First-principles data

According to DFT (r2SCAN), Si5Ge3 (space group P-43m) has a calculated E_g^dir of 0.708 eV. At the PBE+U level, rhombohedral BaTa2V2O11 (space group R-3m, rhombohedral) shows an enthalpy of formation of -3.0 eV per atom.